{"compound": "AuGeSe3", "space_group": "C2/m", "method": "r2SCAN+rVV10", "elastic constant C11 [GPa]": 34.8, "elastic constant C12 [GPa]": 13.9, "elastic constant C13 [GPa]": 11.8, "elastic constant C22 [GPa]": 114, "elastic constant C23 [GPa]": 32.5, "elastic constant C33 [GPa]": 44.2}
{"compound": "Cs₂Li₂CeS₄", "space_group": "C2/m", "method": "r2SCAN+rVV10", "electron effective mass along b [m_0]": 20}
{"compound": "UV₂O₈", "space_group": "Pnma", "method": "r2SCAN", "m*_DOS (electrons) [m_0]": 12, "N_c at 300 K [per cm³]": 1e+21, "E_CB2 − E_CB1 [eV]": 0.00, "hole effective mass m_p* [m_0]": 7.6, "m*_DOS,h [m_0]": 9.5, "valence-band effective DOS at 300 K [per cm³]": 7.4e+20}
{"compound": "ZrBeGe", "space_group": "P63/mmc", "method": "r2SCAN", "Fermi-level DOS projected onto Zr 4d orbitals (per eV per Zr atom)": 0.26, "Fermi-level DOS projected onto Ge 4s orbitals (per eV per Ge atom)": 0.001, "Fermi-level DOS projected onto Ge 4p orbitals (per eV per Ge atom)": 0.029}
{"compound": "CaPdAs₂", "space_group": "Cmcm", "method": "r2SCAN", "shear modulus [GPa]": 17.1, "modulus of elasticity [GPa]": 47.1, "Poisson's ratio ν": 0.37, "density ρ [g/cm^3]": 5.83, "bulk modulus (K) [GPa]": 53.9, "universal anisotropy": 23}
{"compound": "C6H8K2O8", "space_group": "P21/c", "method": "r2SCAN", "r²SCAN bandgap excluding SOC [eV]": 5.36}
{"compound": "BaYMg17", "space_group": "R3m", "method": "r2SCAN", "incompressibility [GPa]": 37}
{"compound": "La₆Ir₂SeS₃", "space_group": "C2/m", "method": "r2SCAN+rVV10", "(ρλ)_max (worst transport axis) [×10⁻¹⁶ Ω m²]": 46.4}
{"compound": "Sc₃Hf₂Co₂", "space_group": "C2/m", "method": "r2SCAN", "volume dependence of the magnetic moment, ∂ln m/∂ln V": 3.00, "bulk modulus (K) [GPa]": 86.5}
{"compound": "CoGa₅", "space_group": "I4/mcm", "method": "r2SCAN", "mean atomic volume [Å3/atom]": 15.6}
{"compound": "La2PdAl2", "space_group": "C2/m", "method": "r2SCAN", "E_form [eV atom⁻¹]": -0.62}
{"compound": "La₈Rh₃Pt₂", "space_group": "C2/m", "method": "r2SCAN", "electronic density of states at the Fermi level N(E_F) [per eV per atom]": 0.78}
{"compound": "BaAlB₄O₈(OH)·H₂O", "space_group": "C2/c", "method": "HSE06", "theoretical band gap [eV]": 7.28}
{"compound": "Y₆PN₂S₂", "space_group": "C2/m", "method": "r2SCAN", "EFG V_zz (S) [×10²¹ V/m²]": 2.12, "electric field gradient asymmetry η at the sulfur nucleus": 0.32, "S NQCC (absolute value) [MHz]": 3.56, "S NQR frequency ν_NQR (highest line) [MHz]": 1.81}
{"compound": "AgZn6Al3", "space_group": "P-3m1", "method": "r2SCAN", "ε_2^inter(3 eV)": 11, "ε_2^inter(5 eV)": 1.8}
{"compound": "MgZr₂Pd₉", "space_group": "P4/mmm", "method": "r2SCAN", "EFG V_zz (Mg) [×10²¹ V/m²]": 0.15, "electric field gradient asymmetry η at the magnesium nucleus": 0.00, "Mg NQCC (absolute value) [MHz]": 0.706, "Mg NQR frequency ν_NQR (highest line) [MHz]": 0.212, "EFG V_zz (Zr) [×10²¹ V/m²]": -0.19, "electric field gradient asymmetry η at the zirconium nucleus": 0.00}
{"compound": "Sc₃Ag₂In₄", "space_group": "C2/m", "method": "r2SCAN", "Drude plasma frequency [eV]": 3.49, "Fermi velocity v_F (rms) [×10⁵ m/s]": 4.45, "figure of merit ρ_0λ [×10⁻¹⁶ Ω m²]": 19.3, "ω_p,min [eV]": 3.23, "largest intraband plasma frequency [eV]": 3.87, "best-axis ρλ [×10⁻¹⁶ Ω m²]": 17.2}
{"compound": "BiCrGeO₅", "space_group": "P1̄", "method": "r2SCAN+U", "Bader volume averaged over Bi sites [Å³]": 17.6, "Bader volume averaged over Cr sites [Å³]": 7.7, "Bader volume averaged over Ge sites [Å³]": 7.7, "Bader volume averaged over O sites [Å³]": 12.8}
{"compound": "CuAl₂O₄", "space_group": "P1", "method": "r2SCAN+U", "theoretical band gap [eV]": 0.43}
{"compound": "TeF4", "space_group": "C2/c", "method": "r2SCAN+rVV10", "electron effective mass along a direction 17° from [101̄] [m_0]": 0.82, "electron effective mass along b [m_0]": 1.1, "electron effective mass along a direction 8° from [101] [m_0]": 2.4}
{"compound": "RbTlSe₃", "space_group": "Cmc2₁", "method": "r2SCAN+rVV10", "barycentre of the filled part of the Se 4p band referenced to the valence band edge E_v [eV]": -2.52}
{"compound": "NiAuSn₂", "space_group": "Pmmn", "method": "r2SCAN", "Ni–Sn nearest-neighbor distance [Å]": 2.59, "Ni–Au nearest-neighbor distance [Å]": 2.71}
{"compound": "TlSrPO₄", "space_group": "P2₁/m", "method": "r2SCAN+rVV10", "mean atomic volume [Å3/atom]": 17.0}
{"compound": "La₃Cu₂", "space_group": "P4/mbm", "method": "r2SCAN", "width of the hyperbolic region [eV]": 0.00, "mean interband ε″ (800–2500 nm)": 59}